Computed values

Formula, Case, Theory, Remark, Result
amorphous In-Ga-O with In:Ga = 3:1, "In atom (neighbours O at 2.09, 2.16, 2.18, 2.21 and 2.29 Å; H at 1.92 Å; nearest metal In at 3.15 Å; 1.92 Å from the defect) at an O vacancy holding two H (charge +2; as one H on metal and a hydroxyl; the missing O was bonded to 3 In and 1 Ga; nearest metals In at 2.1 Å, Ga at 2.2 Å, In at 2.2 Å, In at 2.5 Å and In at 3.4 Å)", r²SCAN, "such values missed their lab check, which had only other elements; a learned potential made the glass", C_Q (e²qQ/h) of ¹¹⁵In 131 MHz; quadrupolar asymmetry parameter ηQ 0.56
amorphous In-Zn oxide (In:Zn = 5:1), "In atom (bonded to 6 O; 3.29 Å from the defect) at interstitial H (charge -1; as H on metal; nearest metals In at 1.9 Å, In at 2.0 Å, In at 2.8 Å, Zn at 3.0 Å and In at 3.2 Å)", LAK on r²SCAN geometries, "such values missed their lab check, which had only other elements; a learned potential made the glass; usually not the lowest form at this charge; includes a lasting rearrangement of the glass", C_Q (e²qQ/h) of ¹¹⁵In -131 MHz